DFT results

formula; symmetry; case; method; remark; result
ScSi (amorphous); -; melt-quenched; LDA on PBEsol geometries; a learned potential made the glass; "density of states at the Fermi level 0.68 states/(eV atom); energy above the Cmcm crystal 0.274 eV/atom"
tantalum metal (Ta); Im-3m; random substitution of tantalum by phosphorus, 12.0 per 100 lattice sites; r²SCAN on PBEsol geometries; the lattice partly rebuilt itself on relaxing; density of states at the Fermi level 0.81 states/(eV atom)
scandium trialuminide (Al3Sc); Pm-3m; free-standing (111) slab, 1.18 nm thick,, 5 atomic layers, with 3.5 Cl atoms/nm² adsorbed in an ordered layer on the top face; r2SCAN; -; N(EF) per atom of the conductor 0.412 states/(eV atom)
tantalum monocarbide (TaC); Fm-3m; random substitution of carbon by boron, 2.9 per 100 lattice sites, or 6% of the C sites; PBEsol; -; density of states at the Fermi level 0.31 states/(eV atom)
Al6Re; Cmcm; randomly placed Re vacancies, 6.1 per 100 lattice sites, or 43% of the Re sites; LDA on PBEsol geometries; the perfect host distorts too; density of states at the Fermi level 0.37 states/(eV atom)
titanium trialuminide (Al3Ti); I4/mmm; anti-site disordering, D022 structure, long-range order parameter 0.75, where 1 is ordered and 0 random; r²SCAN on PBEsol geometries; -; "density of states at the Fermi level 0.45 states/(eV atom); total energy per atom referenced to the perfect lattice 0.111 eV/atom"
ruthenium monoaluminide (RuAl); Pm-3m; free-standing (111) slab, 1.12 nm thick,, 13 atomic layers, both faces Al-terminated; PBEsol + non-self-consistent spin-orbit coupling on rescaled r²SCAN geometries; -; density of states at the Fermi level 1.14 states/(eV atom)
Ir; Fm-3m; free-standing 1.23 nm diameter [100] nanowire, 32 atoms per repeat; PBEsol on rescaled r²SCAN geometries; -; density of states at the Fermi level 1.25 states/(eV atom)
moly disilicide (MoSi2); I4/mmm; free-standing (110) slab, 0.68 nm thick,, 3 atomic layers, with 5.6 H atoms/nm² adsorbed in an ordered layer on the top face; PBEsol on rescaled r²SCAN geometries; -; N(EF) per atom of the conductor 0.409 states/(eV atom)
metallic rhodium (Rh); Fm-3m; free-standing (110) slab, 0.67 nm thick,, 5 atomic layers, with 9.8 Cl atoms/nm² adsorbed in an ordered layer on the top face; PBEsol on rescaled r²SCAN geometries; functionals differ widely on its moments; N(EF) per atom of the conductor 1.97 states/(eV atom)
IrAl; Pm-3m; randomly placed Al vacancies, 11.8 per 100 lattice sites, or 24% of the Al sites; r²SCAN on PBEsol geometries; -; density of states at the Fermi level 0.43 states/(eV atom)
RhAl; Pm-3m; free-standing 2.32 nm thick (110) film, 11 atomic layers; r2SCAN; -; density of states at the Fermi level 0.243 states/(eV atom)
titanium mononitride (TiN); Fm-3m; free-standing (100) slab, 0.64 nm thick,, 3 atomic layers, with 5.6 N atoms/nm² adsorbed in an ordered layer on the top face; RPBE on rescaled r²SCAN geometries; -; N(EF) per atom of the conductor 0.412 states/(eV atom)
Mo3Al; Pm-3n; free-standing (100) slab, 0.93 nm thick,, 7 atomic layers, both faces Al/Mo-terminated; PBEsol + non-self-consistent spin-orbit coupling on rescaled r²SCAN geometries; -; density of states at the Fermi level 0.749 states/(eV atom)
nickel disilicide (NiSi2); Fm-3m; isolated [110] nanowire with a diameter of 1.34 nm, made, 41 atoms per repeat, as Ni14Si27; RPBE on rescaled r²SCAN geometries; -; density of states at the Fermi level 0.191 states/(eV atom)
titanium monocarbide (TiC); Fm-3m; random vacancies on the Ti sublattice, 2.9 per 100 lattice sites, or 6% of the Ti sites; PBEsol; -; density of states at the Fermi level 0.27 states/(eV atom)
HfN; Fm-3m; randomly placed C atoms on N sites, 2.9 per 100 lattice sites, or 6% of the N sites; LDA on PBEsol geometries; -; density of states at the Fermi level 0.32 states/(eV atom)
gold (Au); Fm-3m; isolated [100] nanowire with a diameter of 0.57 nm, made, 6 atoms per repeat; PBEsol + non-self-consistent spin-orbit coupling on rescaled r²SCAN geometries; partly reconstructed from the ideal cut; density of states at the Fermi level 0.246 states/(eV atom)
zirconium mononitride (ZrN); Fm-3m; random substitution of zirconium by silicon, 2.9 per 100 lattice sites, or 6% of the Zr sites; r²SCAN on PBEsol geometries; -; density of states at the Fermi level 0.31 states/(eV atom)
platinum (Pt); Fm-3m; free-standing (111) slab, 0.45 nm thick,, 2 atomic layers; PBEsol; -; density of states at the Fermi level 2.71 states/(eV atom)
copper (Cu); Fm-3m; random substitution of copper by phosphorus, 5.8 per 100 lattice sites; r²SCAN on PBEsol geometries; -; density of states at the Fermi level 0.29 states/(eV atom)
cobalt monoaluminide (CoAl); Pm-3m; free-standing (110) slab, 1.2 nm thick,, 6 atomic layers; RPBE on rescaled PBEsol geometries; -; density of states at the Fermi level 0.553 states/(eV atom)
cobalt disilicide (CoSi2); Fm-3m; free-standing (110) slab, 3.01 nm thick,, 16 atomic layers; RPBE on rescaled r²SCAN geometries; -; density of states at the Fermi level 0.411 states/(eV atom)
rhodium monosilicide (RhSi); Pnma; random substitution of rhodium by silicon, 3.0 per 100 lattice sites, or 6% of the Rh sites; PBEsol; a cell changed shape, which a film might not allow; density of states at the Fermi level 0.25 states/(eV atom)
niobium monoarsenide (NbAs); I4_1md; free-standing (001) slab, 1.77 nm thick,, 12 atomic layers, unlike faces with the top one Nb-terminated, with 8.3 H atoms/nm² adsorbed in an ordered layer on the top face; r2SCAN; "magnetic here, unlike the bulk, perhaps spuriously; functionals differ widely on its moments"; N(EF) per atom of the conductor 0.266 states/(eV atom)
ruthenium monosilicide (RuSi); Pm-3m; random vacancies on the Ru sublattice, 11.8 per 100 lattice sites, or 24% of the Ru sites; LDA on PBEsol geometries; -; density of states at the Fermi level 0.28 states/(eV atom)
vanadium trialuminide (Al3V); I4/mmm; anti-site disordering, D022 structure, long-range order parameter 0.00, where 1 is ordered and 0 random; LDA on PBEsol geometries; "run without spin, though such a defect may be magnetic; a cell changed shape, which a film might not allow"; "density of states at the Fermi level 0.62 states/(eV atom); total energy per atom referenced to the perfect lattice 0.197 eV/atom"
nickel monosilicide (NiSi); Pnma; free-standing (010) slab, 0.67 nm thick,, 4 atomic layers, with 3.5 O atoms/nm² adsorbed in an ordered layer on the top face; PBEsol on rescaled r²SCAN geometries; -; N(EF) per atom of the conductor 0.336 states/(eV atom)
PtAl; P213; free-standing 1.46 nm thick (100) film, 12 atomic layers, both faces Al/Pt-terminated and cut 0.92 Å above the next Al/Pt layer; PBEsol on rescaled r²SCAN geometries; -; density of states at the Fermi level 0.189 states/(eV atom)
titanium disilicide (TiSi2); Fddd; random substitution of silicon by carbon, 6.2 per 100 lattice sites, or 9% of the Si sites; r²SCAN on PBEsol geometries; -; density of states at the Fermi level 0.35 states/(eV atom)
tantalum trialuminide (Al3Ta); I4/mmm; random vacancies on the Al sublattice, D022 structure, 6.2 per 100 lattice sites, or 8% of the Al sites; PBEsol; -; density of states at the Fermi level 0.43 states/(eV atom)
elemental silver (Ag); Fm-3m; free-standing (110) slab, 1.16 nm thick,, 8 atomic layers; r2SCAN; -; density of states at the Fermi level 0.282 states/(eV atom)